[rev-vdW-DF2] hexagonal LiBeAs [P63mc, No. 186], (11-20) slab, 3.8 Å slab: electron affinity = 2.98 eV
[r2SCAN] orthorhombic Co3Si [Pmmn, No. 59], (100) slab, 7.9 Å slab: DOS near EF (about ±0.2 eV) = 0.569 states/eV per atom, spin polarization ratio near the Fermi energy = -45.80 %, largest single-site spin moment (m_max) = 1.723 Bohr magnetons